First-principles data

MoF6/hydroxylated β-Ga2O3(010) with terminal and bridging OH coverages of 5.8 and 5.8 nm⁻² respectively, coverage 0.73 per nm², intact / ωB97M-V//r2SCAN+rVV10 (remark: not checked against measurements; at best metastable, as a reacted form is lower in r2SCAN+rVV10; a bond of the surface opens) / adsorption energy, negative when adsorption is favourable: -1.48 eV
amorphous HfO2 initially with 6.7 OH per nm², after 6.7 per nm² of the OH were replaced with F, recoil ejection of HfF from the surface, kick along the outward normal to the group HfF as a whole with ligands that it shared with its neighbours, which has 4 Hf-O, 2 Hf-F and 1 F-Hf bonds to the surface and whose Hf lies 3.49 Å below the highest atom, 1.19 nm² cell at 0 K / r2SCAN molecular dynamics (remark: not checked against measurements; a learned potential made the glass) / estimated residual outward kinetic energy of HfF3O after escape, for a recoil energy of 25.7 eV: 1.06 eV / estimated residual outward kinetic energy of HfF3O after escape, for a recoil energy of 28.06 eV: 3.22 eV / estimated residual outward kinetic energy of HfF3O after escape, for a recoil energy of 30.76 eV: 4.72 eV
reaction N2O* → N2* + O* on Ir(111) precovered with 1.9 hfac per nm², 1.61 nm² cell, hfac: hexafluoroacetylacetonate / rev-vdW-DF2 / N-O bond length in the transition state (breaking bond): 1.51 Å / imaginary frequency of the transition state (magnitude, rigid slab): 435 cm-1 / total net Bader charge of the adsorbed species in the TS geometry: -0.69 e / ΔZPE‡ (forward): -0.04 eV
amorphous InGaZnO4 with a low mass density of 5.24 g cm⁻³, O atom (bonded to 2 Ga and 1 Zn; 2.86 Å from the defect) at an O vacancy with one H 2.4 Å away (charge -1; as H on metal; the missing O was bonded to 1 Ga and 2 Zn; the metals nearest to the vacant site are Zn at 1.5 Å, Ga at 1.6 Å, Zn at 1.6 Å, Zn at 3.5 Å and Ga at 3.6 Å) / HSE06 on r2SCAN geometries (remark: such values missed their lab check; a learned potential made the glass; metals trap two of the electrons, and in HSE06 such forms are almost never as stable as charge +1) / ¹⁷O quadrupolar coupling constant C_Q: 5.18 MHz
Be-doped antipolar orthorhombic Pbca HfO2 with 3.12% Be on the cation sites and 1.56% charge-compensating O vacancies on the O sites, clamped to the polar phase's (001) plane at -2% biaxial strain, in its own lowest orientation, one quasi-random Hf31BeO63 cell / r2SCAN+rVV10 / unit-cell volume per cation site: 32.96 Å3 / mean in-plane stress (tensile positive): 1.2 GPa
alpha-Al2O3 in R-3c, La on Al's site next to interstitial O, charge 0 / r2SCAN / q_Bader(Al) averaged over 3 atoms 2.6 Å from the defect center: 2.51 e / net Bader charge of one oxygen atom located 2.7 Å from the centre of the defect: -1.62 e / net Bader charge of one aluminum atom located 2.9 Å from the centre of the defect: 2.50 e / net Bader charge of one oxygen atom located 3.0 Å from the centre of the defect: -1.66 e / net Bader charge of one oxygen atom located 3.2 Å from the centre of the defect: -1.58 e / net Bader charge of one oxygen atom located 3.4 Å from the centre of the defect: -1.67 e
surface reaction CH2CHCH_ads → CH2CHC_ads + H_ads on single-crystal Pt(111) / optB88-vdW//rev-vdW-DF2 (remark: not checked against measurements) / reaction energy with each species adsorbed separately: -0.01 eV
the gas-phase protolysis Pt(CH2CHCH2)2 + CH3SH → Pt(CH2CHCH2)(CH3S) + CH3CHCH2 / ωB97X-D3(BJ) / molar reaction entropy Δ_rS at T = 298 K and p = 1 bar: 36.5 J/(mol K) / change in zero-point energy on reaction: 4.3 kJ/mol
second transition state of water-phase Si-N scission in the silicon nitride model Si(NHSiH3)F2-NHSiH3 by a H3PO4/H3O⁺ etchant, 3 further explicit waters, etchant at 1 mol/L, its parts already together, associative path; at this point: Si-N breaks / B3LYP-D4/C-PCM (remark: the vibrations don't confirm a saddle) / r(Si–N_leaving): 3.260 Å / magnitude of the unstable-mode frequency: 18 cm-1
amorphous multicomponent oxide with In, Ga and Zn cations in a mole ratio of 2:1:3, O atom (bonded to 2 In and 1 Zn; 3.06 Å from the defect) at an O vacancy holding one H (charge -1; as H on metal; the missing O was bonded to 1 In and 2 Zn; nearest metals Zn at 1.2 Å, In at 1.8 Å, Zn at 2.0 Å, Zn at 3.2 Å and Zn at 3.3 Å) / r2SCAN (remark: such values missed their lab check; a learned potential made the glass; it may ionize in a larger cell; metals trap two of the electrons, and in HSE06 such forms are almost never as stable as charge +1) / ¹⁷O quadrupolar coupling constant C_Q: 5.18 MHz / electric field gradient asymmetry parameter: 0.05
amorphous multicomponent oxide with In, Ga and Zn cations in a mole ratio of 2:3:1, In atom (bonded to 6 O; 3.71 Å from the defect) at interstitial H (charge -1; as H on metal; nearest metals Ga at 1.7 Å, In at 1.9 Å, Ga at 2.8 Å, Ga at 3.0 Å and Ga at 3.0 Å) / r2SCAN (remark: not checked against measurements; a learned potential made the glass; usually not the lowest form at this charge; without the cell's charged background, about 0.2 eV higher per unit of positive charge; with the core hole its sign may differ) / In 1s binding energy shift in the initial-state approximation, relative to the In mean in the pristine film: 0.42 eV / initial-state indium 1s core-electron binding energy minus that of the same atom without the defect: -0.24 eV
Ni3Si in Pm-3m, No. 221, point defect Ar_i, another low site, Ar takes a site of Si and pushes that atom out, Ar next to 11 Ni and 2 Si, host Si/Ni displaced off the lattice sites, 0.51 Å from the nearest ideal Si site / r2SCAN+rVV10 on rescaled r2SCAN geometries (remark: not checked against measurements; the lowest interstitial has a host atom off its site, which may take a high barrier to reach; the small cell strains the interstitial, raising its energy) / energy relative to r2SCAN's most stable site (Ar next to 11 Ni and 1 Si, one Si atom moved onto a site of Ni, host Ni displaced off the lattice sites), without zero-point energy: 0.08 eV